DFT results

HSE06 gives Fe on Ga's site in InGa7As8 [F-43m] (site 24g at 0.0 0.25 0.25) a charge-state transition level (0/1-) referenced to the VBM of 0.37 eV and a charge-state transition level (0/1-) under the CBM of 0.68 eV.